We ran r2SCAN meta-GGA on Hf2InN(10-11) (P6_3/mmc) (half a plane of N termination above In) and found that its scalar surface stress ½ Tr f (positive if tensile) is 1.0 N/m.

When the Cu interstitial in wurtzite BeSe is calculated with HSE06 hybrid DFT, the E(+/0) - E_VBM is 3.13 eV, the E_CBM - E(+/0) is 0.99 eV, the E(0/−) - E_VBM is 3.34 eV and the E_CBM - E(0/−) is 0.78 eV.